Calculated properties

At the HSE06 level, BaAl₂Sb₂O₇ (space group R32) shows a calculated smallest direct band-gap energy Eg,dir of 4.74 eV.